First-principles data

HSE06, on the structure from r2SCAN+U run on FeTi2O5 in Cmcm finished: electronic dielectric constant = 5.06
DFT (r2SCAN) run on (1 1 0)-oriented Pt surface finished: work function φ = 5.47 eV [experiment: work function 5.35 eV (fcc, (110) face)]
r2SCAN+U run on Sr2Cu(SeO3)3 in P-1 (remark: without scattering by spins) finished: r2SCAN+U phonon thermal conductivity in the a direction at 300 K from Boltzmann transport theory = 1.40 W/m-K, b-axis κL at 300 K from the phonon BTE with r2SCAN+U = 1.24 W/m-K, c-axis lattice thermal conductivity at 300 K from the Boltzmann transport equation with r2SCAN+U = 1.51 W/m-K, lattice thermal conductivity along the most conductive direction at 300 K (BTE, r2SCAN+U) = 1.59 W/m-K, directionally averaged isotopically pure lattice thermal conductivity κ_lat at 300 K from the Boltzmann transport equation with r²SCAN+U = 1.39 W/m-K
DFT (r2SCAN) run on Na6TeO6 in P21/c finished: electronic contribution to the dielectric constant from r2SCAN = 2.83
hybrid DFT (HSE06) run on monoclinic Hf3 O12 Pb4 Ti1 in Pm (remark: without LO-TO splitting) finished: ω_max(Γ) = 794 cm⁻¹
r2SCAN+rVV10 run on monoclinic Al2 Cu2 S1 Se3 in C2 finished: incompressibility = 79 GPa
DFT (r2SCAN) run on Ca2Ga2O5 in Pbca finished: phonon mean free path at 50% cumulative lattice thermal conductivity at 300 K (BTE, r2SCAN) = 35.3 nm, relative weight of four-phonon processes in the scattering of heat-conducting phonons at 300 K (r2SCAN Boltzmann transport) = 11.7 %
r2SCAN+rVV10 run on tetragonal Mg1 Se2 Zn1 in P-4m2 finished: density = 4.25 g/cm^3, energy above the lowest-energy combination of other phases = 30 meV/atom, atomization energy per atom = 3.35 eV per atom
DFT (r2SCAN) run on Ca2CeO4 in Pbam finished: density = 4.66 g/cm^3, energy above the lowest-energy combination of other phases = 39 meV/atom, atomization energy per atom = 6.18 eV per atom
Ziman's formula (on r2SCAN's electron-phonon coupling, with PBEsol's spin-orbit correction) run on tetragonal Cu2 Te2 Tl1 in I4/mmm finished: relative increase in electron-phonon resistivity with temperature at 300 K in r²SCAN (spin-orbit correction included, if any) = 0.340 % per K
r2SCAN+rVV10 run on tetragonal Ga2 Ge1 Te1 in I-42d, temperature: 300 finished: lattice contribution to the thermal conductivity at 300 K, maximized over direction (Boltzmann equation, r2SCAN functional) = 11.06 W/m-K, average lattice thermal conductivity κL at 300 K without isotope scattering (Boltzmann transport equation, r2SCAN) = 10.89 W/m-K, relative weight of four-phonon processes in the scattering of heat-conducting phonons at 300 K (r2SCAN Boltzmann transport) = 11.0 %, phonon mean free path at 50% cumulative lattice thermal conductivity at 300 K (BTE, r2SCAN) = 91.5 nm, κL along a at 300 K (BTE, r2SCAN) = 11.06 W/m-K, phonon thermal conductivity along b at 300 K from r²SCAN Boltzmann transport calculations = 11.06 W/m-K
r2SCAN, harmonic run on Sr2Ag5Al5 in Pmmm finished: frequency of the lowest-lying optic mode at the Brillouin-zone centre (r²SCAN, imaginary taken as negative) = 68 cm⁻¹, highest Γ-point phonon frequency without LO-TO splitting (r2SCAN) = 333 cm⁻¹, lowest r2SCAN phonon frequency at zone-boundary points q = G/2 (negative if imaginary) = 41 cm⁻¹, softest unstable phonon frequency calculated with the r2SCAN functional (negative, or 0 if there is none) = 0 cm⁻¹, max. phonon freq. (r2SCAN) = 348 cm⁻¹, first moment of the normalized r2SCAN phonon density of states = 150 cm⁻¹
HSE06 fit to orders, Monte Carlo run on triclinic Fe1 O3 Ti1 in P-1, transition: Néel finished: antiferromagnetic ordering temperature T_N by HSE06 total-energy mapping = 38 K [experiment: Fe1 O3 Ti1 (ilmenite, R-3): Néel temperature 55 K]
DFT (r2SCAN) run on orthorhombic Cu1 Dy3 O1 in Cmcm finished: density = 9.45 g/cm^3, energy above the lowest-energy combination of other phases = 29 meV/atom, density of states at the Fermi level = 0.68 per eV per atom
hybrid DFT (HSE06) run on pyrite-type CdS2 in Pa-3 finished: cell volume per atom = 21.4 Å^3/atom
DFT (r2SCAN) run on Ruddlesden-Popper K3Zn2F7 finished: κL along a at 300 K (BTE, r2SCAN) = 2.37 W/m-K, phonon thermal conductivity along b at 300 K from r²SCAN Boltzmann transport calculations = 2.37 W/m-K, lattice thermal conductivity along [001] at 300 K obtained by solving the BTE with r2SCAN force constants = 1.40 W/m-K, phonon mean free path at 50% cumulative lattice thermal conductivity at 300 K (BTE, r2SCAN) = 6.3 nm, average lattice thermal conductivity κL at 300 K without isotope scattering (Boltzmann transport equation, r2SCAN) = 2.05 W/m-K, relative weight of four-phonon processes in the scattering of heat-conducting phonons at 300 K (r2SCAN Boltzmann transport) = 20.4 %
DFT (r2SCAN) run on tetragonal F8 Gd1 Na1 Pd2 in I422 (remark: without scattering by spins) finished: κL along a at 300 K (BTE, r2SCAN) = 2.84 W/m-K, phonon thermal conductivity along b at 300 K from r²SCAN Boltzmann transport calculations = 2.84 W/m-K, lattice thermal conductivity along [001] at 300 K obtained by solving the BTE with r2SCAN force constants = 4.08 W/m-K, average lattice thermal conductivity κL at 300 K without isotope scattering (Boltzmann transport equation, r2SCAN) = 3.27 W/m-K, lattice contribution to the thermal conductivity at 300 K, maximized over direction (Boltzmann equation, r2SCAN functional) = 4.08 W/m-K
DFT (r2SCAN) run on hexagonal Al6 La2 Zn3 in P-62m finished: cell volume per atom = 20.1 Å^3/atom
DFT (r2SCAN) run on (0 2 3)-oriented orthorhombic N5 Na1 Ta3 surface in Cmcm finished: work function φ = 3.39 eV
r2SCAN with independent particles and r2SCANh's gap run on stannite-type Cu2ZnGeS4, gap: own, wavelength: 589, thickness: 500 finished: spread in the absorption edge across light polarizations = 0.32 eV, linear absorption coefficient at a wavelength of 589 nm = 4.40 per μm, maximum theoretical power conversion efficiency (PCE) of a solar absorber layer 500 nm thick = 28.6 %, IPA optical dielectric constant = 7.20 [experiment: Cu2ZnGeS4 (phase not stated): electronic permittivity 6.3 (Sellmeier extrapolation to infinite wavelength, spectroscopic ellipsometry)]
DFT (r2SCAN) run on tetragonal As1 K1 Mg1 in P4/nmm finished: density = 2.86 g/cm^3, energy above the lowest-energy combination of other phases = -123 meV/atom, atomization energy per atom = 2.66 eV per atom
DFT (r2SCAN) run on SrLaIr in Pnma finished: G = 14 GPa, Young modulus = 39 GPa
DFT (r2SCAN) run on HfTi5C4 in Cm finished: E_form = -0.89 eV per atom
DFT (r2SCAN) run on trigonal Gd1 O6 Sb1 Ti1 in P312 finished: phonon mean free path at 50% cumulative lattice thermal conductivity at 300 K (BTE, r2SCAN) = 38.0 nm, relative weight of four-phonon processes in the scattering of heat-conducting phonons at 300 K (r2SCAN Boltzmann transport) = 4.2 %
DFT (r2SCAN) run on (1 1 0)-oriented tetragonal Ho1 Mg5 Sc4 surface in P4/mmm finished: work function φ = 3.75 eV
Boltzmann equation in PET-MAD, on a structure that the potential relaxed and DFT didn't run on monoclinic Ag2 Al2 S3 Te1 in C2, temperature: 300 finished: coherence fraction κC/κL at 300 K (MLIP, BTE) = 15.00 %, fraction of the scattering of heat-carrying phonons arising from four-phonon (4ph) processes at 300 K in a Boltzmann transport calculation with a machine learning interatomic potential (MLIP) = 22.6 %, cutoff MFP giving half of the total lattice thermal conductivity at 300 K by the BTE with a machine-learned force field = 9.4 nm, lattice thermal conductivity along the a axis at 300 K from the Boltzmann transport equation with a machine learning interatomic potential = 1.00 W/m-K, b-axis lattice thermal conductivity at 300 K (machine-learned interatomic potential, phonon BTE) = 0.78 W/m-K, lattice thermal conductivity along the c axis at 300 K (BTE, MLIP) = 0.88 W/m-K
DFT (r2SCAN) run on rhombohedral C3 Hf2 Nb2 in R-3m finished: magnetization M = 0.00 μB per atom
r2SCAN, for the best-conducting or the mean polarisation run on orthorhombic Sn1 Ta1 Ti2 in Cmcm (remark: above a zero of ε1 at 0.98 eV that is too damped to count) finished: lowest plasmon energy for the electric field along the most conductive direction or averaged over directions = 18.35 eV
DFT (r2SCAN) run on monoclinic Ho5 S7 in C2/m finished: product of bulk resistivity and electron mean free path = 63.1 10⁻¹⁶ Ω m², ρλ along the best axis = 28.1 10⁻¹⁶ Ω m², highest ρλ among the transport axes = 290.4 10⁻¹⁶ Ω m², degree of current spin polarization (negative when minority-spin dominated) = 0.00 %
strained cells' stresses (r2SCAN) run on orthorhombic O3 Sr1 Zr1 in Pnma finished: input longitudinal modulus for the AMSET calculation = 279 GPa
phonons at Γ and the response to a field (r2SCAN+rVV10) run on rhombohedral Cd4 Te5 Zn1 in R3m finished: ε_static as supplied to AMSET = 10.6, effective phonon energy for polar optical scattering = 21 meV
hybrid DFT (HSE06) run on beta-K2SO4-type Ba2SiO4, temperature: 300 finished: largest principal value of the lattice thermal conductivity tensor at 300 K (HSE06, phonon BTE) = 0.95 W/m-K, κL,avg (300 K, isotopically pure, BTE, HSE06) = 0.90 W/m-K, four-phonon scattering fraction for heat-carrying phonons at 300 K (BTE, HSE06) = 24.1 %, Λ50 at 300 K (phonon BTE, HSE06) = 2.4 nm, a-axis lattice thermal conductivity at 300 K (BTE, HSE06) = 0.95 W/m-K, κL along b at 300 K (BTE, HSE06) = 0.94 W/m-K